First-principles data

When amorphous Si80Al20 oxynitride with 10% N is calculated with HSE06 (remark: a learned potential made the glass), the computed energy gap including band tails is 5.334 eV. When amorphous Hf82Zr18 oxide is calculated with r2SCAN+rVV10 (remark: a learned potential made the glass), the Born effective charge averaged over Hf atoms is 5.03 e, the Born effective charge averaged over O atoms is -2.52 e and the Born effective charge averaged over Zr atoms is 5.11 e.